Simulation summary

| Compound | Space group | Case | Theory | Shortest Ar-Ti distance [Å] | Shortest Ar-Al distance [Å] | Distance of Ar from the nearest ideal Al site (a vacated one) [Å] |
|---|---|---|---|---|---|---|
| Ti2AlC | P63/mmc | interstitial Ar, most stable site, Ar next to 2 Ti and 3 Al, host Al displaced off the lattice sites | r²SCAN | 2.35 | 2.59 | 1.76 |